1. lead gadolinium fluoride (PbGdF5) [C2/c]: r2SCAN calculated least direct gap 5.69 eV, calculated band gap with spin-orbit coupling 5.06 eV